| Formula | Space group | Case | Functional | Remark | γ_surf [J m-2] | experimental value |
|---|---|---|---|---|---|---|
| NiSi | Pmmn | (010) surface, 14.6 Å film | GGA-PBEsol | - | 1.91 | - |
| hafnium silicate(010) surface | Cmmm, orthorhombic | 6.6 Å thin film | GGA-PBEsol | doubtful: it includes the strain energy of another functional's geometry | 1.12 | - |
| rutile germania(100) surface | P4₂/mnm, tetragonal | 13.3 Å thin film | PBE+D3(BJ) | doubtful: it includes the strain energy of another functional's geometry | 1.16 | - |
| ordered Ta₀.₅Nb₀.₅P(100) surface | Imm2, orthorhombic | 10.0 Å thin film | GGA-PBE | - | 2.69 | - |
| CoPt₂NiSi₂(112̄0) surface | R3m, rhombohedral | 5.7 Å thin film | GGA-PBEsol | - | 2.14 | - |
| aluminum(111) surface | Fm3̄m, cubic | 7.0 Å thin film | LDA | - | 0.94 | Al (Fm-3m): mean surface energy = 0.98 J/m² |
| half-Heusler titanium cobalt antimonide(110) surface | - | 12.5 Å thin film | WC | doubtful: it includes the strain energy of another functional's geometry | 1.98 | - |
| RuCoNi(112̄0) surface | P3m1, trigonal | 3.9 Å thin film | GGA-PBE | - | 2.42 | - |
| monoclinic hafnia(001) surface | - | 10.5 Å thin film | LDA | doubtful: it includes the strain energy of another functional's geometry | 2.04 | - |
| antimony arsenide(112̄0) surface | R3m, rhombohedral | 6.1 Å thin film | CHGNet 0.3.0 (machine-learned potential) | - | 0.15 | - |
| Sr-122(101) surface | I4/mmm, tetragonal | 3.8 Å thin film | LDA | doubtful: it includes the strain energy of another functional's geometry | 1.47 | - |
| W₂Re(001) surface | Fmmm, orthorhombic | 6.6 Å thin film | SevenNet-l3i5 (machine-learned potential) | - | 3.20 | - |
| CaMgF₄(010) surface | Cmmm, orthorhombic | 10.7 Å thin film | PET-MAD-S 1.6 (machine-learned potential) | - | 0.61 | - |
| δ′-NbN | P63/mmc | (10-10) surface, 7.7 Å film | GGA-PBE | - | 2.15 | - |
| HfMoN₂(112̄0) surface | P6̄m2, hexagonal | 7.3 Å thin film | PET-OMAD-S (machine-learned potential) | - | 2.31 | - |
| CoCu(001) surface | P2/m, monoclinic | 18.2 Å thin film | PET-OMat-S (machine-learned potential) | - | 1.75 | - |
| hcp cobalt(101̄0) surface | P6₃/mmc, hexagonal | 13.0 Å thin film | SevenNet-l3i5 (machine-learned potential) | - | 1.95 | Co (β (HCP), P63/mmc): mean surface energy = 2.1 J/m² |
| PtPdSi₂(010) surface | Pmc2₁, orthorhombic | 6.0 Å thin film | GGA-PBE | doubtful: it includes the strain energy of another functional's geometry | 1.95 | - |
| Y₂Sc₂InN₅(100) surface | C2/m, monoclinic | 4.7 Å thin film | LDA | - | 3.11 | - |
| InGaAlP₃(112̄0) surface | P3m1, trigonal | 4.0 Å thin film | PBE+D3 | doubtful: it includes the strain energy of another functional's geometry | 0.73 | - |
| ordered Hf₀.₅Ti₀.₅O₂(100) surface | P4̄2₁m, tetragonal | 9.5 Å thin film | GGA-PBE | - | 0.83 | - |
| ordered CdSe₀.₅Te₀.₅(112̄0) surface | P3m1, trigonal | 6.8 Å thin film | LDA | - | 0.40 | - |
| ordered Zr₀.₅Ti₀.₅O₂(001) surface | C2/m, monoclinic | 7.2 Å thin film | LDA | doubtful: it includes the strain energy of another functional's geometry | 1.72 | - |
| rutile-type zirconium dioxide(001) surface | - | 6.5 Å thin film | rigid-ion Morse (force field) | - | 2.89 | ZrO2 (monoclinic, P21/c): mean surface energy = 3.4 J/m² (surface enthalpy, anhydrous surface, averaged over facets, calorimetry on nanoparticles) |
| wurtzite zinc selenide(101̄0) surface | P6₃mc, hexagonal | 13.8 Å thin film | PET-OMat-S (machine-learned potential) | - | 0.27 | ZnSe (F-43m): surface energy = 0.6 J/m² ((110) face, fracture energy, fracture experiments) |
| Ge2N2O | Cmc21 | (010) surface, 5.8 Å film | GGA-PBE | - | 1.45 | - |
| InGaPSb | R3m | (11-20) surface, 8.4 Å film | GGA-PBEsol | - | 0.32 | - |
| chromium diantimonide(010) surface | Pnnm, orthorhombic | 10.1 Å thin film | MACE-MPA-0 (machine-learned potential) | - | 0.67 | - |
| CSi₃(112̄0) surface | R3m, rhombohedral | 3.4 Å thin film | PET-OMat-S (machine-learned potential) | - | 0.73 | - |
| GaPSe₄(100) surface | I4̄, tetragonal | 6.0 Å thin film | GGA-PBE | - | 0.26 | - |
| α-thorium silicate(110) surface | - | 7.6 Å thin film | GGA-PBEsol | - | 1.16 | - |
| TiWRh2 | P4/mmm | (110) surface, 5.9 Å film | rev-vdW-DF2 | doubtful: it includes the strain energy of another functional's geometry | 2.80 | - |